formula, symmetry, system, theory, result
In3GaPAs3, "Pm, No. 6", -2.4% biaxial strain in the (100) plane, PBEsol, "energy relative to the unstrained cell 8.561 meV/atom; mean in-plane stress, positive in tension -2.215 GPa"
In3GaN4, "Pm, No. 6", +1.5% shear strain between [001] and [010], LDA, energy relative to the unstrained cell 0.644 meV/atom; shear stress 0.961 GPa
Pb2CdSn3Te6, "P4/mmm, No. 123", -1% uniaxial strain along [110], MACE-MPA-0 (machine-learned potential), "energy relative to the unstrained cell 0.891 meV/atom; uniaxial stress, positive in tension -0.882 GPa"
delta1-MoN, -, "-3% biaxial strain in the (10-10) plane, other dimensions held", SevenNet-0 (machine-learned potential), "energy relative to the unstrained cell 47.41 meV/atom; mean in-plane stress, positive in tension -26.78 GPa"
TaWSe4, -, "isolated sheet, +0.75% biaxial strain in its plane", PET-OMAD-S (machine-learned potential), "energy relative to the unstrained cell 1.397 meV/atom; mean in-plane stress, positive in tension 0.912 N/m"
wurtzite SiGe, -, +1.2% biaxial strain in the (0001) plane, vdW-DF-cx, "energy relative to the unstrained cell 3.675 meV/atom; mean in-plane stress, positive in tension 2.248 GPa"
Sn3Ge5, P3m1, -0.5% biaxial strain in the (0001) plane, PBE, "energy relative to the unstrained cell 0.493 meV/atom; mean in-plane stress, positive in tension -0.582 GPa"
CPb3, "P-4m2, No. 115", +1% biaxial strain in the (001) plane, PET-MAD-S 1.6 (machine-learned potential), "energy relative to the unstrained cell 0.994 meV/atom; mean in-plane stress, positive in tension 0.580 GPa"
SnSiO4, "Cc, No. 9", +3.6% shear strain between [010] and [001], MACE-MPA-0 (machine-learned potential), energy relative to the unstrained cell 1.341 meV/atom; shear stress 0.641 GPa
GaAlNP, "Pmm2, No. 25", "+2% biaxial strain in the (001) plane, other dimensions held", PBEsol, "energy relative to the unstrained cell 9.833 meV/atom; mean in-plane stress, positive in tension 5.122 GPa"
TaNbN, "Cm, No. 8", "+4.5% biaxial strain in the (001) plane, other dimensions held", PET-OMAD-S (machine-learned potential), "energy relative to the unstrained cell 81.09 meV/atom; mean in-plane stress, positive in tension 20.00 GPa"
cuprite-type Ag2O, -, -1.6% biaxial strain in the (001) plane, PET-OMAD-S+D3(BJ) (machine-learned potential), "energy relative to the unstrained cell -0.823 meV/atom; mean in-plane stress, positive in tension 0.509 GPa"